DFT results

Q: What does MACE-MPA-0 (machine-learned potential) give for beta-FeB (space group Pnma) (+2.4% biaxial strain in the (100) plane, other dimensions held)?
A: The E(ε) − E(0) is 16.94 meV atom⁻¹ and the mean in-plane stress σ_∥ (positive = tensile) is 13.52 GPa.